First-principles data

DFT-r2SCAN predicts that perovskite ZrCaS3 has a mean atomic volume of 22.3 Å3/atom.
DFT-r2SCAN predicts that A-site-ordered perovskite Sn4Cu3SrO12(100) (remark: may be polar) has a γ_surf of 1.37 J m⁻².